Computed values

* clean (0001) surface of cobalt in comparison with amorphous SiO₂ bearing 4.1 OH per square nanometer, initial uptake of bis(acetylacetonato)dicarbonylruthenium with no inhibitor, gas-phase precursor at a pressure of 10 Pa: transition-state theory on rev-vdW-DF2//r2SCAN+rVV10 (no better than guessing on published processes) (remark: this method missed its lab check on sticking probabilities; first steps on ideal surfaces, not a film's selectivity; one patch of a glass that a learned potential made; the slab has a lower form; this approach missed its lab check on selectivity; uptake on Co(0001) may be too high; uptake on SiO2 is rough) base-10 logarithm of the uptake rate on Co(0001) relative to SiO₂ at 250 °C 11.5, base-10 logarithm of the uptake rate on Co(0001) relative to SiO₂ at 350 °C 10.0